Calculated properties

| crystal | space group | system | method | electron affinity [eV] | measured |
|---|---|---|---|---|---|
| CoSF | P2/m, no. 10 | (110) slab, top layer F, then S, from the bulk band edges | r2SCAN | 4.7 | - |
| Cu₂CdSiSe₃S | Cm, no. 8 | (001) slab, top layer half a plane of Cu, then 2 Se, from the bulk band edges | HSE06 | 3.6 | - |
| NH4Sn(SO4)F | P21/c | (010) surface, ending in H over N, from the bulk band edges | r2SCAN+rVV10 | 1.1 | - |
| γ-In₂Se₃ | P6₁, no. 169 | (10-10) slab, top layer Se, then half a plane of Se, 2 In, half a plane of Se and Se, from the bulk band edges | HSE06 | 4.0 | In2Se3 (α): electron affinity 3.6 eV (nanostructure, 57 nm thick nanosheet) |